First-principles data

Calculations on Ba₂CuO₂I [P2₁/m] with r²SCAN+rVV10 yield a shear modulus G of 12.4 GPa, a Young modulus of 33.1 GPa, a Poisson's ratio of 0.33, a calculated density of 4.94 g/cm³, a bulk modulus (K) of 32.1 GPa and a universal anisotropy of 0.89.

With r²SCAN, we obtain for YMg₂ [Pnma] a plasma frequency ω_p of 3.06 eV, a root-mean-square Fermi velocity of 3.70 ×10⁵ m/s, a product of electrical resistivity ρ and carrier mean free path λ of 21.3 ×10⁻¹⁶ Ω m², a lowest plasma frequency ω_p of 3.03 eV, a max. plasma freq. of 3.11 eV and a ρ_0λ along the best axis of 19.7 ×10⁻¹⁶ Ω m².

Calculations on Mg₂PdPt₅ [Pbam] with r²SCAN yield an atomic volume of 15.2 Å³/atom.

With r²SCAN, we obtain for Sr₆TiO₈ [Fm-3m] a m*_DOS (electrons) of 1.5 m0, a conduction-band effective DOS at 300 K of 4.6e+19 per cm³, a CB1–CB2 separation of 0.01 eV, a valence-band hole effective mass of 1.6 m0, a m_dh* of 8.4 m0 and a VB effective density of states at 300 K of 6.1e+20 per cm³.

With r²SCAN shifted to the HSE06 gap, we obtain for Na4BeP2 [R-3m] a refractive index at 589 nm (E ⊥ c) of 2.36 and a c-axis refractive index at 589 nm of 2.85.

With r²SCAN, we obtain for Zr₅TiN₆ [C2/m] a daylight transmission at 10 nm thickness of 65 %, a width of the energy range where the principal components of Re ε differ in sign of 0.00 eV and a ⟨ε_2^inter⟩ (800–2500 nm) of 5.1.

Calculations on SrTi2As2O [P4/mmm] with r²SCAN yield a DOS at E_F of 0.24 per eV per atom.

With r²SCAN+rVV10, we obtain for KIrH₂Cl₈ [P-1] a CBM effective mass of 6.30 m0.

Calculations on AgInSnS4 [Imma] with r²SCAN yield a ΔE(VB1–VB2) of 0.06 eV.

With r²SCAN, we obtain for Ti₂Ni₃Pt₄ [C2/m] a minimum Ti–Ni interatomic distance of 2.56 angstrom and a minimum Ni–Pt interatomic distance of 2.61 angstrom.

Calculations on kurgantaite SrCaB₅O₉Cl·H₂O with r²SCAN yield a distance to the convex hull of 0.0 meV per atom, a cohesive energy of 6.05 eV atom⁻¹ and a calculated density of 3.02 g/cm³.

Calculations on Sr₂ScAg₃Sb₄ [P-4m2] with r²SCAN+rVV10 yield a Re ε_r at 633 nm wavelength of 9.0 and an ε_2 at 633 nm of 11.